DFT results

According to LDA, Zn2Cd2SSe2Te (space group P1) (remark: doubtful: it includes the strain energy of another functional's geometry) has a mixing energy relative to Zn<sub>4</sub>SSe<sub>2</sub>Te and Cd<sub>4</sub>SSe<sub>2</sub>Te in the I-4 structure of 2.838 meV/atom.